Computed values

With harmonic transition-state theory on optB88-vdW//rev-vdW-DF2, we obtain for the reaction Ru(C6H6)* → Ru* + C6H6* on Ru/Si-terminated CsCl-type RuSi(110) (remark: the same calculation in rev-vdW-DF2 missed its lab check on barriers; only an estimate, as no saddle converged) a 200 °C forward rate constant, log10(k/s⁻¹) of -4.5, a 300 °C forward rate constant, log10(k/s⁻¹) of -1.4, a 400 °C forward rate constant, log10(k/s⁻¹) of 0.8 and a common logarithm of the rate constant of the back reaction in s⁻¹ per site, at 300 °C and unit coverages of 13.1.